Simulation summary

In experiments on unstrained MnPd (CuAuI type, P4/mmm), the ordered moment is 4.4 μB (for Mn, 298 K, neutron diffraction). At the SCAN level, B2 MnPd (space group Pm-3m) (+1.5% biaxial strain in the (001) plane, other dimensions held) (remark: doubtful: the cells may differ in a second way, such as a distortion that only some of them made, so their differences needn't come from the stated change) shows a highest spin moment of any atom of 4.154 μB.
At the SCAN level, manganese selenide (MnSe) (space group I-4m2) (under biaxial strain of -1% in the (110) plane) shows a highest spin moment of any atom of 4.167 μB.
According to LDA, Ce2RuFeSi2 (space group P-4m2) has a highest spin moment of any atom of 0.086 μB.
At the HSEsol level, a sheet of CoCl2 shows a highest spin moment of any atom of 2.638 μB.